Simulation summary

r²SCAN+U gives triclinic Rb2V5O10 (space group P1) a formation enthalpy of -2.42 eV per atom.
r²SCAN gives orthorhombic BaB2O4 (space group Imma) a formation enthalpy of -2.84 eV per atom.
r²SCAN+rVV10 predicts that triclinic Cs2Tl4Se3 (space group P-1) has a formation enthalpy of -0.75 eV per atom.
r²SCAN gives tetragonal Os2Si3C (space group I-4m2) a formation enthalpy of 0.09 eV per atom.
r²SCAN gives hexagonal EuIn2 (space group P63/mmc) a formation enthalpy of -0.65 eV per atom.
r²SCAN+U gives monoclinic Li3Ni2RhO6 (space group C2) a formation enthalpy of -1.53 eV per atom.
r²SCAN+rVV10 gives hexagonal Nb2NS (space group P63/mmc) a formation enthalpy of -1.08 eV per atom.
r²SCAN+D4 predicts that rhombohedral ThIBr (space group R3m) has a formation enthalpy of -1.44 eV per atom.
GGA-PBE predicts that orthorhombic Eu2CoSi3 (space group Fmmm) has a formation enthalpy of -0.56 eV per atom.
r²SCAN gives orthorhombic CaLaNiN2 (space group Cmcm) (spin-unpolarized) a formation enthalpy of -0.94 eV per atom.
r²SCAN+rVV10 gives C3H4SeS (space group P-1) a formation enthalpy of 0.15 eV per atom.
r²SCAN predicts that rhombohedral CaY2H4 (space group R-3m) has a formation enthalpy of -0.57 eV per atom.